We ran r2SCAN meta-GGA on substitutional Ru on the Si site at the Si-terminated CoSi2(111)/Ti(0001) coincidence interface (substitutional solute, most open Si site, 0.86 nm² of interface per solute atom, 7:12 commensurate surface cells, in-plane rotation 10.9°, titanium strained -2.2% and -2.2%) (remark: not checked against measurements; an idealized interface, with no sites tried inside the Ti; the partner has distorted; a lower, rearranged form isn't counted; the host has moments that may be an artifact; the interface was relaxed in a higher electronic state) and found that its segregation energy relative to a substitutional site in bulk CoSi2 (negative = favorable segregation) is 0.24 eV.